Simulation summary

triclinic CdLiCsO₂ [P1̄], (010) surface plane, 11.2 Å slab by HSE -> calculated Eg 2.57 eV
tetragonal Cu₂CaGeS₄ [I4̄2m], (100) surface plane, 11.6 Å slab by GGA-PBEsol -> surface energy per unit area 0.71 J/m²
CoPt3 [Pm-3m], Fe substituting for Co, 1 in 8 by MACE-MPA-0 (machine-learned potential) -> substitution energy E_sub -0.62 eV
hexagonal AuSrP [P6̄m2], (112̄0) surface plane, 6.4 Å slab by r²SCAN -> surface energy per unit area 0.87 J/m²
orthorhombic Y₄As₂PSb [Cmmm] by HSE (remark: doubtful: it includes the strain energy of another functional's geometry) -> energy of mixing ΔE_mix (reference states: Y₄As₃Sb and Y₄P₃Sb, both in space group Cmmm) -8.067 meV/atom
monoclinic Al₅GaAs₃Sb₃ [Pm], neutral As-on-Al antisite (As_Al) (site 3 of 5), simulation box of 48 atoms by GW (G0W0 from r2SCAN) -> calculated largest energy gap near the Fermi level 0.757 eV, calculated energy of the lowest unoccupied state relative to the highest occupied state 0.757 eV
hexagonal ZnMg₁₄Si [P6̄m2], neutral Mg-site vacancy (V_Mg) (next to 10 Mg, 1 Si and 1 Zn), simulation box of 32 atoms by r²SCAN -> DOS near EF (about ±0.4 eV) 0.374 states/eV per atom
β1-trinickel silicide by optB88-vdW -> DOS near EF (about ±0.4 eV) 0.633 states/eV per atom
trigonal Mo₂Ta₂S₃Se₅ [P3m1], neutral Se-site vacancy (V_Se) (site 1 of 5), 48-atom cell, μi = μi(pure element) by DFT-LDA (remark: doubtful: it includes the strain energy of another functional's geometry) -> formation enthalpy 3.39 eV
Rb2LiVO4 [Cmc21], neutral Rb interstitial, 32-atom cell by MS-PBEl -> total spin moment ms of the cell 1 μB, highest spin moment of any atom 0.848 μB
trigonal Zr₃HfSTe₇ [P3m1] by optB88-vdW -> DOS near EF (about ±0.4 eV) 0.325 states/eV per atom
WMoSeTe3 [Pmn21], sheet, 2 layers by SCAN (remark: doubtful) -> ionization potential (IP) 5.16 eV
orthorhombic Cu₃AsTe₄ [Pmn2₁], Pb-for-As substitution (Pb_As), 1 out of 4 by r²SCAN -> DOS near EF (about ±0.4 eV) 0.417 states/eV per atom
Cu2NiO3 [Pmmn], (010) surface, 9.3 Å film by r²SCAN (remark: not the ground state; doubtful: it includes the strain energy of another functional's geometry) -> surface energy per unit area 1.30 J/m²
tetragonal Zn₂Pt₃ [P4/mmm], (110) surface plane, 6.0 Å slab by r²SCAN -> surface energy per unit area 1.83 J/m²
monoclinic BiSn₂SbSe₅ [Cm], (010) surface plane, 11.7 Å slab by TM -> ionization potential (IP) 4.60 eV
triclinic NbTa₃P₈ [P1] by SCAN+rVV10 -> calculated Eg 0.00 eV
monoclinic Fe₂Cs₄O₅ [C2/c], neutral Cs-site vacancy (V_Cs) (6-fold site), 44-atom cell, μi = μi(pure element) by r²SCAN (remark: not the ground state) -> formation enthalpy 2.23 eV
rhombohedral Bi₂Sn₄P [R3̄m], neutral Sn-site vacancy (V_Sn) (3-fold site), 28-atom cell, μi = μi(pure element) by vdW-DF-C09 (remark: doubtful: it includes the strain energy of another functional's geometry) -> formation enthalpy 1.18 eV
tetragonal In₅CuY [P4/mmm], neutral In-on-Y antisite (In_Y), simulation box of 28 atoms by HSEsol -> DOS near EF (about ±0.4 eV) 0.373 states/eV per atom
Ti2Ag [I4/mmm], Ru substituting for Ag, 1 in 9 by HSE -> substitution energy E_sub -0.79 eV
monoclinic Al₇P₄As₃ [Cm], neutral Al-site vacancy (V_Al) (site 1 of 7), 42-atom cell, μi = μi(pure element) by HSE -> formation enthalpy 5.27 eV
PtNi2Ga [I-4m2], (100) surface, 3.7 Å film by HSE -> DOS near EF (about ±0.2 eV) 0.488 states/eV per atom
orthorhombic AuPt₃ [Pmmm], (110) surface plane, 9.1 Å slab by TASK -> DOS near EF (about ±0.2 eV) 1.325 states/eV per atom